Compound & Symmetry & Case & Method & Remark & Result \\
\hline
rhombohedral FOY & - & Ni dopant on an Y site & DD-RSH-CAM & a further charge may be stable; the carriers may be the host's own; a charge may not be stable; this method missed its lab check & highest stable charge 2 e; lowest stable charge -3 e \\
argutite (GeO2) & - & As dopant on an O site & DD-RSH-CAM & a further charge may be stable; this method missed its lab check & highest stable charge 7 e \\
zinc blende SZn & F-43m & interstitial Ta & HSE & a lower state may be missing; a charge may not be stable; a further charge may be stable; this method missed its lab check & highest stable charge 5 e \\
zinc blende AlP & F-43m & Cd dopant on an Al site & HSE & a further charge may be stable; not checked against measurements & highest stable charge 0.00 e; lowest stable charge -1 e \\
wurtzite InN & P63mc & Ca on In's site & r2SCAN with HSE06 band edges & a further charge may be stable; this method missed its lab check & highest stable charge 0.00 e; lowest stable charge -1 e \\
galena (PbS) & Fm-3m & Mo on Pb's site & r2SCAN+rVV10 with HSE06 band edges & a charge may not be stable; a further charge may be stable; this method missed its lab check & highest stable charge 4 e \\
gallium aluminum phosphide (Ga3AlP4) & P-43m & Pb dopant on an Al site, an ordered alloy & HSE & this method missed its lab check & highest stable charge 1 e \\
O4SiZr & I41/amd & Rh dopant on a Zr site & HSE & the carriers may be the host's own; a charge may not be stable & highest stable charge 3 e; lowest stable charge -3 e \\
vanadium on Zr's site in free-standing monolayer ZrNCl (β) & - & - & HSE & - & highest stable charge 1 e; lowest stable charge -1 e \\
Al4AsSb3 & P-43m & interstitial Pt, an ordered alloy & r2SCAN+rVV10 with HSE06 band edges & a lower state may be missing & highest stable charge 1 e; lowest stable charge 0.00 e \\
wurtzite CdSe & P63mc & interstitial Au & DD-RSH-CAM & a lower state may be missing; a further charge may be stable; this method missed its lab check & highest stable charge 1 e; lowest stable charge 0.00 e \\
anosovite-type N5Ta3 & - & Ba dopant on a Ta site, on the 4c site with 6 N neighbours at a mean 2.08 Å & r2SCAN with HSE06 band edges & - & highest stable charge 1 e; lowest stable charge -3 e \\
magnesium zinc selenide (MgZnSe2) & P-4m2 & Sb dopant on a Se site, an ordered alloy & r2SCAN+rVV10 with HSE06 band edges & a charge may not be stable; a further charge may be stable; this method missed its lab check & highest stable charge 3 e \\
ScAl7N8 & Cm & Pd on Sc's site, an ordered alloy & HSE & - & highest stable charge 2 e; lowest stable charge -3 e \\
indium aluminum phosphide (InAlP2) & P-4m2 & Cd dopant on an Al site & HSE & not checked against measurements & highest stable charge 0.00 e; lowest stable charge -1 e \\
hafnium oxide (HfO2) & P42/nmc & Gd dopant on a Hf site & DD-RSH-CAM & this method missed its lab check & highest stable charge 1 e; lowest stable charge -1 e \\
Aurivillius-phase Bi2O9SrTa2 & Cmc21 & Si dopant on a Sr site & DD-RSH-CAM & a further charge may be stable & highest stable charge 2 e; lowest stable charge 0.00 e \\
rutile TiO2 & P42/mnm & interstitial Mo & DD-RSH-CAM & a lower state may be missing; a further charge may be stable; this method missed its lab check & highest stable charge 6 e; lowest stable charge 0.00 e \\
orthorhombic Sb2Se3 & Pnma & As on Se's site, on the 4c site with 5 Sb neighbours at a mean 3.00 Å & DD-RSH-CAM & a further charge may be stable; this method missed its lab check & highest stable charge 5 e; lowest stable charge -1 e \\
InAl3As4 & P-43m & Co on Al's site, an ordered alloy & HSE & a charge may not be stable; this method missed its lab check & highest stable charge 1 e \\
C-type Dy2O3 & - & N dopant on an O site & HSE & not checked against measurements & highest stable charge 4 e \\
FeSi-type RuSi & P213 & interstitial Au & HSE & a lower state may be missing; a charge may not be stable; a further charge may be stable; this method missed its lab check & highest stable charge 1 e \\
Si2CN4 & Aea2 & Cd on Si's site & DD-RSH-CAM & a further charge may be stable & highest stable charge 4 e \\
hafnium zirconium oxide (HfZrO4) & Cmmm & Pt dopant on a Hf site & r2SCAN with HSE06 band edges & - & highest stable charge 2 e; lowest stable charge -4 e \\